[r2SCAN+rVV10] Sn₈Pt₇CuTe₈ (No. 1): enthalpy of formation = -0.48 eV/atom
[r2SCAN meta-GGA] Mg3N2 (Ia-3): enthalpy of formation = -0.92 eV/atom [experimental value: formation enthalpy = -460.66 kJ/mol (298 K)]
[r2SCAN+D4] YBiThTe2 (R3m): enthalpy of formation = -1.25 eV/atom
[r2SCAN meta-GGA] MgZrN2 (I41/amd): enthalpy of formation = -1.61 eV/atom
[HSE06 hybrid DFT] PdCa₈Ge₁₁O₃₂ (No. 12): enthalpy of formation = -2.15 eV/atom
[r2SCAN meta-GGA] In₁₂CuSr₁₉ (No. 6): enthalpy of formation = -0.42 eV/atom
[r2SCAN meta-GGA] AuZn₂YO₄ (No. 164): enthalpy of formation = -2.01 eV/atom
[r2SCAN meta-GGA] TaRhBa₂O₆ (No. 225): enthalpy of formation = -2.73 eV/atom
[B3LYP] Sn₁₁Ge₁₂TeO₄₈ (No. 65): enthalpy of formation = -1.55 eV/atom
[HSE06 hybrid DFT] lead sesquioxide (No. 14): enthalpy of formation = -0.87 eV/atom [experimental value: formation enthalpy = -491.7 kJ/mol (298 K)]
[r2SCAN+rVV10] ScCuBaRaO₃Te (No. 129): enthalpy of formation = -2.60 eV/atom
[r2SCAN+rVV10] HgCd2TeSe2 (Cmc21): enthalpy of formation = -0.50 eV/atom
[r2SCAN+rVV10] silver (No. 65): enthalpy of formation = 0.09 eV/atom
[r2SCAN meta-GGA] Al₁₃Ga₈Mg₂Sr₈Li₈SiN₃₁ (No. 1): enthalpy of formation = -1.08 eV/atom
[r2SCAN meta-GGA] HfAuIn (P63mc): enthalpy of formation = -0.42 eV/atom
[r2SCAN meta-GGA] ThSi (Cmcm): enthalpy of formation = -0.70 eV/atom [experimental value: ThSi (Pnma): formation enthalpy = -126 kJ/mol (298 K)]
[r2SCAN meta-GGA] Ti6ZnAl (P-6m2): enthalpy of formation = -0.20 eV/atom
[r2SCAN meta-GGA] ScNdSrGeO₆ (No. 7): enthalpy of formation = -3.15 eV/atom
[HSE06 hybrid DFT] Lu₃As₅O₁₂ (No. 1): enthalpy of formation = -2.18 eV/atom
[r2SCAN+rVV10] Sb₂TeSe₂ (No. 166): enthalpy of formation = -0.19 eV/atom
[r2SCAN meta-GGA] Si39C41 (C2): enthalpy of formation = -0.25 eV/atom
[r2SCAN+rVV10] AuBaC₆ (No. 160): enthalpy of formation = -0.21 eV/atom
[r2SCAN meta-GGA] CrTi₂B₆ (No. 191): enthalpy of formation = -0.85 eV/atom
[r2SCAN+rVV10] Ti₂SiTe₂ (No. 166): enthalpy of formation = -0.69 eV/atom
[r2SCAN meta-GGA] Zr7C3O6 (P-31m): enthalpy of formation = -2.44 eV/atom
[r2SCAN meta-GGA] Cu2Al2Ge (P-3m1): enthalpy of formation = 0.03 eV/atom
[HSE06+D3] CaHg₂Cd₂O₅HCl (No. 166): enthalpy of formation = -1.22 eV/atom
[r2SCAN meta-GGA] Sn₁₂GdSr₃O₁₅N (No. 143): enthalpy of formation = -1.74 eV/atom
[r2SCAN meta-GGA] Ga₃PtRu (No. 107): enthalpy of formation = -0.43 eV/atom
[r2SCAN+D4] Pt₅Li₁₄B₁₀C₁₀ (No. 166): enthalpy of formation = -0.44 eV/atom
[r2SCAN+rVV10] In₇As₅Te₃ (No. 156): enthalpy of formation = -0.36 eV/atom
[r2SCAN meta-GGA] NpAgO₄ (No. 57): enthalpy of formation = -2.00 eV/atom